Compound	Case	Theory	QTAIM atomic charge of Sn in the ground state [e]
baddeleyite-type HfO2	vacancy–Sn defect pair (V(O)–Sn(Hf)), charge +2, on the O site with 3 Hf at 2.04 to 2.14 Å, atom: Sn with 6 O at 2.02 to 2.15 Å, part of the defect	DFT-r2SCAN	2.50